Calculations on HfV2N2 (space group #71) with PET-OMAD-S (machine-learned potential) yield a Voigt–Reuss–Hill shear modulus of 112.5 GPa, a modulus of elasticity (Hill average) of 285.8 GPa, a Poisson's ratio (Hill) of 0.270, a longitudinal sound velocity vl (polycrystalline) of 6.301 km s⁻¹, a polycrystalline transverse sound velocity of 3.535 km s⁻¹ and a Debye temperature from elastic wave velocities of 520.8 K.
Calculations on CsAuO (space group #139) with PET-OMAD-S (machine-learned potential) yield a Voigt–Reuss–Hill shear modulus of 9.76 GPa, a modulus of elasticity (Hill average) of 26.02 GPa, a stiffness matrix element C11 of 44.97 GPa, a stiffness matrix element C12 of 20.10 GPa, a stiffness matrix element C13 of 13.62 GPa and a stiffness matrix element C33 of 49.64 GPa.
With PET-OMAD-S (machine-learned potential), we obtain for V3WCN2 (space group #44) a Voigt–Reuss–Hill shear modulus of 133.4 GPa, a modulus of elasticity (Hill average) of 346.3 GPa, a Poisson's ratio (Hill) of 0.298, a longitudinal sound velocity vl (polycrystalline) of 7.122 km s⁻¹, a polycrystalline transverse sound velocity of 3.820 km s⁻¹ and a Debye temperature from elastic wave velocities of 594.0 K.
Calculations on Ti3Se (space group #63) with MACE-MPA-0 (machine-learned potential) yield a Voigt–Reuss–Hill shear modulus of 51.89 GPa, a modulus of elasticity (Hill average) of 138.4 GPa, a Poisson's ratio (Hill) of 0.334, a longitudinal sound velocity vl (polycrystalline) of 6.083 km s⁻¹, a polycrystalline transverse sound velocity of 3.036 km s⁻¹ and a Debye temperature from elastic wave velocities of 399.0 K.
Calculations on W2Co3Al3 (space group P4mm) with MACE-MPA-0 (machine-learned potential) yield a Voigt–Reuss–Hill shear modulus of 82.82 GPa, a modulus of elasticity (Hill average) of 214.6 GPa, a stiffness matrix element C11 of 244.5 GPa, a stiffness matrix element C12 of 150.5 GPa, a stiffness matrix element C13 of 137.4 GPa and a stiffness matrix element C33 of 234.3 GPa.
Calculations on TaWCo9Cu (space group #160) with EAM (force field) yield a Voigt–Reuss–Hill shear modulus of 45.09 GPa, a modulus of elasticity (Hill average) of 125.2 GPa, a stiffness matrix element C11 of 250.1 GPa, a stiffness matrix element C12 of 195.3 GPa, a stiffness matrix element C13 of 117.9 GPa and a stiffness matrix element C33 of 314.5 GPa.
Experiment gives Ni (Fm-3m) a shear modulus of 79.3 GPa (cold drawn) and a Young's modulus of 207 GPa. With PET-OMat-S (machine-learned potential), we obtain for nickel (space group #166) a Voigt–Reuss–Hill shear modulus of 83.21 GPa, a modulus of elasticity (Hill average) of 219.9 GPa, a stiffness matrix element C11 of 334.8 GPa, a stiffness matrix element C12 of 153.8 GPa, a stiffness matrix element C13 of 125.5 GPa and a stiffness matrix element C33 of 366.6 GPa.
With DFT-PBEsol, we obtain for MgP2O6 (space group P-31m) (on the lattice of MgAs2O6) a Voigt–Reuss–Hill shear modulus of 73.99 GPa, a modulus of elasticity (Hill average) of 172.2 GPa, a stiffness matrix element C11 of 285.5 GPa, a stiffness matrix element C12 of 62.92 GPa and a stiffness matrix element C13 of -0.93 GPa.
Calculations on Ca2Bi2O7 (space group #12) with SevenNet-0 (machine-learned potential) yield a Voigt–Reuss–Hill shear modulus of 16.52 GPa, a modulus of elasticity (Hill average) of 45.56 GPa, a Poisson's ratio (Hill) of 0.379, a longitudinal sound velocity vl (polycrystalline) of 4.101 km s⁻¹, a polycrystalline transverse sound velocity of 1.811 km s⁻¹ and a Debye temperature from elastic wave velocities of 231.0 K.
Calculations on TaW6Cu (space group P4/mmm) with SevenNet-0 (machine-learned potential) yield a Voigt–Reuss–Hill shear modulus of 42.98 GPa, a modulus of elasticity (Hill average) of 122.7 GPa, a stiffness matrix element C11 of 351.3 GPa, a stiffness matrix element C12 of 239.9 GPa, a stiffness matrix element C13 of 263.2 GPa and a stiffness matrix element C33 of 313.2 GPa.
With MACE-MPA-0 (machine-learned potential), we obtain for In3AlO (space group #221) (using the Sc3AlO cell parameters) a Voigt–Reuss–Hill shear modulus of 42.71 GPa, a modulus of elasticity (Hill average) of 86.91 GPa, a stiffness matrix element C11 of 126.0 GPa, a stiffness matrix element C12 of -17.99 GPa, a stiffness matrix element C44 of 29.68 GPa and a Poisson's ratio (Hill) of 0.017.
With SevenNet-0 (machine-learned potential), we obtain for Hf3Co2Cu3 (space group #189) (remark: doubtful: it relaxed to a cell whose proportions differ from the given one's by over 8%) a Voigt–Reuss–Hill shear modulus of 26.71 GPa, a modulus of elasticity (Hill average) of 74.18 GPa, a stiffness matrix element C11 of 135.8 GPa, a stiffness matrix element C12 of 80.68 GPa, a stiffness matrix element C13 of 107.6 GPa and a stiffness matrix element C33 of 157.5 GPa.
With PET-OMat-S (machine-learned potential), we obtain for NbFe2Au8 (space group #12) a Voigt–Reuss–Hill shear modulus of 31.67 GPa, a modulus of elasticity (Hill average) of 88.31 GPa, a Poisson's ratio (Hill) of 0.394, a longitudinal sound velocity vl (polycrystalline) of 3.384 km s⁻¹, a polycrystalline transverse sound velocity of 1.414 km s⁻¹ and a Debye temperature from elastic wave velocities of 185.3 K.
With PET-MAD-S 1.6 (machine-learned potential), we obtain for wurtzite magnesium telluride a Voigt–Reuss–Hill shear modulus of 13.41 GPa, a modulus of elasticity (Hill average) of 35.67 GPa, a stiffness matrix element C11 of 54.09 GPa, a stiffness matrix element C12 of 27.36 GPa, a stiffness matrix element C13 of 23.19 GPa and a stiffness matrix element C33 of 59.32 GPa.
Calculations on CsAcSe2 (space group #194) (using the CsAcTe2 cell parameters) with DFT-r2SCAN yield a Voigt–Reuss–Hill shear modulus of 9.61 GPa, a modulus of elasticity (Hill average) of 22.69 GPa, a stiffness matrix element C11 of 36.28 GPa, a stiffness matrix element C12 of 6.33 GPa and a stiffness matrix element C13 of -0.01 GPa.
With MACE-MPA-0 (machine-learned potential), we obtain for Na3Ag3As2 (space group #166) a Voigt–Reuss–Hill shear modulus of 9.95 GPa, a modulus of elasticity (Hill average) of 26.98 GPa, a stiffness matrix element C11 of 55.18 GPa, a stiffness matrix element C12 of 20.00 GPa, a stiffness matrix element C13 of 19.64 GPa and a stiffness matrix element C33 of 52.43 GPa.
With PET-OMat-S (machine-learned potential), we obtain for Ca6Cr2O (space group #225) (remark: not the ground state) a Voigt–Reuss–Hill shear modulus of 13.78 GPa, a modulus of elasticity (Hill average) of 35.59 GPa, a stiffness matrix element C11 of 37.30 GPa, a stiffness matrix element C12 of 24.06 GPa, a stiffness matrix element C44 of 22.39 GPa and a Poisson's ratio (Hill) of 0.292.
Calculations on Ti2PtNiSi2 (space group #160) with PET-OMat-S+D3(BJ) (machine-learned potential) yield a Voigt–Reuss–Hill shear modulus of 84.74 GPa, a modulus of elasticity (Hill average) of 218.2 GPa, a stiffness matrix element C11 of 281.5 GPa, a stiffness matrix element C12 of 116.6 GPa, a stiffness matrix element C13 of 108.5 GPa and a stiffness matrix element C33 of 307.4 GPa.
Calculations on GeSi7 (space group P-4m2) with GFN1-xTB (tight binding) yield a Voigt–Reuss–Hill shear modulus of 44.32 GPa, a modulus of elasticity (Hill average) of 112.9 GPa, a stiffness matrix element C11 of 149.2 GPa, a stiffness matrix element C12 of 39.05 GPa and a stiffness matrix element C13 of 61.62 GPa.
With PET-MAD-S 1.6 (machine-learned potential), we obtain for Hf2Nb2Si3 (space group C2/m) a Voigt–Reuss–Hill shear modulus of 77.42 GPa, a modulus of elasticity (Hill average) of 196.7 GPa, a Poisson's ratio (Hill) of 0.270, a longitudinal sound velocity vl (polycrystalline) of 5.406 km s⁻¹, a polycrystalline transverse sound velocity of 3.033 km s⁻¹ and a Debye temperature from elastic wave velocities of 385.8 K.
Calculations on Au4AgPd (space group C2/m) with PET-MAD-S 1.6 (machine-learned potential) yield a Voigt–Reuss–Hill shear modulus of 26.92 GPa, a modulus of elasticity (Hill average) of 74.97 GPa, a Poisson's ratio (Hill) of 0.393, a longitudinal sound velocity vl (polycrystalline) of 3.077 km s⁻¹, a polycrystalline transverse sound velocity of 1.294 km s⁻¹ and a Debye temperature from elastic wave velocities of 168.6 K.
Calculations on Ni3ZnAg2Cu9 (space group #8) with PET-OMat-S (machine-learned potential) yield a Voigt–Reuss–Hill shear modulus of 44.18 GPa, a modulus of elasticity (Hill average) of 119.8 GPa, a Poisson's ratio (Hill) of 0.356, a longitudinal sound velocity vl (polycrystalline) of 4.666 km s⁻¹, a polycrystalline transverse sound velocity of 2.206 km s⁻¹ and a Debye temperature from elastic wave velocities of 318.0 K.
With EAM (force field), we obtain for L12-ordered CoNi3 (remark: doubtful: the cell is unstable against strain in DFT) a Voigt–Reuss–Hill shear modulus of 79.71 GPa, a modulus of elasticity (Hill average) of 208.4 GPa, a stiffness matrix element C11 of 238.6 GPa, a stiffness matrix element C12 of 151.0 GPa, a stiffness matrix element C44 of 119.0 GPa and a Poisson's ratio (Hill) of 0.307.
With PET-OMat-S+D3(BJ) (machine-learned potential), we obtain for ordered In0.75Ga0.25Te (space group #156) a Voigt–Reuss–Hill shear modulus of 13.63 GPa, a modulus of elasticity (Hill average) of 34.70 GPa, a stiffness matrix element C11 of 52.66 GPa, a stiffness matrix element C12 of 19.87 GPa, a stiffness matrix element C13 of 12.88 GPa and a stiffness matrix element C33 of 37.67 GPa.
With PET-MAD-S 1.6 (machine-learned potential), we obtain for Sr4CdS5 (space group #87) a Voigt–Reuss–Hill shear modulus of 32.66 GPa, a modulus of elasticity (Hill average) of 81.91 GPa, a stiffness matrix element C11 of 108.6 GPa, a stiffness matrix element C12 of 37.49 GPa, a stiffness matrix element C13 of 22.09 GPa and a stiffness matrix element C33 of 118.8 GPa.
Calculations on cadmium aluminate (space group #111) with DFT-r2SCAN yield a Voigt–Reuss–Hill shear modulus of 39.80 GPa, a modulus of elasticity (Hill average) of 107.1 GPa, a stiffness matrix element C11 of 145.6 GPa, a stiffness matrix element C12 of 116.0 GPa and a stiffness matrix element C13 of 82.85 GPa.
With DFT-r2SCAN, we obtain for Mg2NiCd (space group #225) (using the Mg2NiCu cell parameters) (remark: doubtful) a Voigt–Reuss–Hill shear modulus of 42.33 GPa, a modulus of elasticity (Hill average) of 115.2 GPa and a Poisson's ratio (Hill) of 0.361.
Calculations on TaCu (space group #11) with PET-OMat-S (machine-learned potential) yield a Voigt–Reuss–Hill shear modulus of 48.81 GPa, a modulus of elasticity (Hill average) of 133.9 GPa, a Poisson's ratio (Hill) of 0.371, a longitudinal sound velocity vl (polycrystalline) of 4.212 km s⁻¹, a polycrystalline transverse sound velocity of 1.906 km s⁻¹ and a Debye temperature from elastic wave velocities of 258.8 K.
Calculations on MoPd3 (space group #194) with EAM (force field) yield a Voigt–Reuss–Hill shear modulus of 34.74 GPa, a modulus of elasticity (Hill average) of 96.85 GPa, a stiffness matrix element C11 of 201.1 GPa, a stiffness matrix element C12 of 137.7 GPa, a stiffness matrix element C13 of 107.4 GPa and a stiffness matrix element C33 of 262.5 GPa.
Calculations on Ag2BrI (space group P4/mmm) with DFT-r2SCAN yield a Voigt–Reuss–Hill shear modulus of 11.39 GPa, a modulus of elasticity (Hill average) of 31.38 GPa, a stiffness matrix element C11 of 55.93 GPa, a stiffness matrix element C12 of 36.72 GPa and a stiffness matrix element C13 of 32.48 GPa.
Calculations on FeNi9Cu2 (space group #123) with PET-OMat-S (machine-learned potential) yield a Voigt–Reuss–Hill shear modulus of 85.52 GPa, a modulus of elasticity (Hill average) of 222.8 GPa, a stiffness matrix element C11 of 253.4 GPa, a stiffness matrix element C12 of 155.3 GPa, a stiffness matrix element C13 of 156.3 GPa and a stiffness matrix element C33 of 253.1 GPa.
Calculations on Ta3In2Se6 (space group #155) with PET-MAD-S 1.6 (machine-learned potential) yield a Voigt–Reuss–Hill shear modulus of 23.66 GPa, a modulus of elasticity (Hill average) of 59.38 GPa, a stiffness matrix element C11 of 112.5 GPa, a stiffness matrix element C12 of 25.44 GPa, a stiffness matrix element C13 of 16.34 GPa and a stiffness matrix element C33 of 50.89 GPa.